zinc peroxide (Fm-3m, No. 225) by WC → mean density of states in a window of roughly ±0.4 eV centred on EF 1.147 states/eV per atom
AuPtSc (I4mm, No. 107) by LAK → mean density of states in a window of roughly ±0.4 eV centred on EF 0.406 states/eV per atom